Calculated properties

P-site Si (Si<sub>P</sub>) in a sheet of RhPCl<sub>2</sub> (site fraction 1/9) was studied in MS1 (remark: doubtful), where its work function equals 6.68 eV.